DFT results

crystal  space group  theory  work of adhesion to GaN(10−10) by r2SCAN [J/m²]  wetting ratio with GaN(10−10) by r2SCAN
trigonal MgTa<sub>4</sub>N<sub>3</sub>  P-3, trigonal  r²SCAN  2.02  0.47